First-principles data

Q: What does r2SCAN give for HfSnS2Se2 [Imm2]?
A: The calculated energy band gap is 0.32 eV.

Q: What does sX-LDA give for ZrSn2Te6 [R-3]?
A: The calculated energy band gap is 0.00 eV.

Q: What does r2SCAN give for LiRhSe2 [P-3m1]?
A: The calculated energy band gap is 0.77 eV.

Q: What does HSE06 give for TiTaC [I4_1md]?
A: The calculated energy band gap is 0.00 eV.

Task: estimate the LDA result for InScGe2O7 [C2] (fixed YScGe2O7 cell).
Answer: calculated energy band gap 2.67 eV

Q: What does HISS give for Ti2CuIn [P4/mmm] (on the lattice of Ti2PdIn)?
A: The calculated energy band gap is 0.00 eV.

Task: estimate the PBEsol result for ordered Rh2Ga0.5Al0.5Sn [Pmmm] (fixed Co4GaAlSn2 cell).
Answer: calculated energy band gap 0.00 eV

Q: What does DD-RSH-CAM give for GaAl2BP4 [R3m]?
A: The calculated energy band gap is 1.98 eV.